Calculated properties

Task: estimate the r²SCAN with semicore states result for an In atom (bonded to 5 O at 2.04 to 2.24 Å) in amorphous In-Zn oxide (In:Zn = 5:1) (defect-free, quenched sample 4) (remark: such values missed their lab check, which had only other elements; a learned potential made the glass).
Answer: nuclear quadrupole interaction constant C_Q(¹¹⁵In) 101 MHz